{"compound": "TlSeS", "space_group": "#5", "method": "r²SCAN+rVV10", "volume [Å³/atom]": 26.8}
{"compound": "LiNb₂B₆", "space_group": "#191", "system": "(20-21) facet", "method": "r²SCAN+rVV10", "surface energy [J/m2]": 3.16}